DFT results

* reconstructed α-cristobalite SiO2(101) with NH2, after adsorbing 2.5 HCl per nm², 1.63 nm² surface cell: r2SCAN+rVV10 (remark: the surface is metastable, as it has a lower form) mean Bader charge before the modification (surface Si bonded to 1 Cl of the added atoms) 3.33 e, mean Bader charge after the modification (surface Si bonded to 1 Cl of the added atoms) 3.29 e, mean length of the intact back bonds to O before the modification (surface Si bonded to 1 Cl of the added atoms) 1.621 Å, mean length of the intact back bonds to O after the modification (surface Si bonded to 1 Cl of the added atoms) 1.607 Å
* amorphous HfO2 with 6.7 OH per nm², Cl atom (in CH3Cl2Si; bonded to Si; one of 2 alike) of reacted SiMeCl3 (split into CH3Cl2Si (on O) and Cl (on Hf)), coverage 0.84 per nm²: PBEsol ΔSCF on r2SCAN+rVV10 geometries (remark: its lab check passed, but had no case like this; one small patch, and a learned potential made the glass; other products may be lower) core-level Cl 2p3/2 binding energy (from the vacuum level of the adsorbate-free surface, calibrated to one measured line) 204.80 eV